Simulation summary

We ran ωB97M-V//ωB97X-D3(BJ) on gaseous MoCp2Br (name: bromobis(cyclopentadienyl)molybdenum) (remark: not checked against measurements) and found that its vertical electron affinity is 0.79 eV, its adiabatic electron affinity is 1.12 eV and its anion vertical detachment energy is 1.41 eV.
When gaseous MoMe(CO) (name: carbonyl(methyl)molybdenum) is calculated with PBE0-D3(BJ)//ωB97X-D3(BJ) (remark: not checked against measurements; an electronic state is unsure), the vertical electron affinity is 0.66 eV.
When gaseous Rh(O2CH)3 (name: tris(formato)rhodium) is calculated with ωB97M-V//ωB97X-D3(BJ) (remark: not checked against measurements), the vertical electron affinity is 0.86 eV, the adiabatic electron affinity is 2.57 eV and the anion vertical detachment energy is 4.37 eV.
When gaseous Ni(CO)2(CNMe) (name: dicarbonyl(methyl isocyanide)nickel) is calculated with B2GP-PLYP-D3(BJ)//ωB97X-D3(BJ) (remark: not checked against measurements), the vertical electron affinity is -0.04 eV, the adiabatic electron affinity is 0.52 eV and the anion vertical detachment energy is 1.02 eV.